Calculated properties

cubic FeTa [Pm-3m], Fe_Ta^{×} center, Ta-rich limit, 32-atom supercell; r2SCAN; formation energy 0.50 eV
Y2CuGeBi [P63/mmc], neutral Cu vacancy, 30-atom cell, from the pure elements; PBEsol; formation energy 0.95 eV
GaAl4N5 [Cm], neutral N vacancy (site 5 of 5), 50-atom cell, from the pure elements; HSE06 (remark: doubtful: it includes the strain energy of another functional's geometry); formation energy 6.32 eV
trigonal Al3Cu8Ru [P3m1], Va_Al^{×} center (next to 5 Cu and 3 Ru), 48-atom supercell, elemental reference states; HSE06 (remark: doubtful: it includes the strain energy of another functional's geometry); formation energy 2.35 eV
LaAu2Zn2 [I4/mmm], neutral La vacancy, 25-atom cell, from the pure elements; PET-OMAD-S (machine-learned potential); formation energy 3.22 eV
Pt5Al [P4/mmm], neutral Al vacancy, 54-atom cell, Al-rich; r2SCAN; formation energy 2.54 eV
Sn3Sb4 [P-43m], neutral Sn interstitial, 28-atom cell, Sb-rich; HSE06 (remark: doubtful: it includes the strain energy of another functional's geometry); formation energy 1.54 eV
triclinic Mo3Ta3Hf2C8 [P1], Mo_Ta^{×} center (site 2 of 3), 32-atom supercell, elemental reference states; r2SCAN; formation energy 1.62 eV
tetragonal Ga2ZrMg [P4/mmm], Mg_Ga^{×} center, 32-atom supercell, elemental reference states; r2SCAN; formation energy 0.70 eV
tetragonal PbC4O4 [I41/amd], O_i^{×} center, 36-atom supercell, elemental reference states; HSE06; formation energy 2.86 eV
TiHfCN [P4/mmm], neutral C vacancy, 32-atom cell, from the pure elements; MACE-MPA-0 (machine-learned potential); formation energy 1.51 eV
SrMgPdSi2 [I-4m2], neutral Pd-on-Si antisite, 25-atom cell, from the pure elements; HSE06 (remark: doubtful: it includes the strain energy of another functional's geometry); formation energy -0.12 eV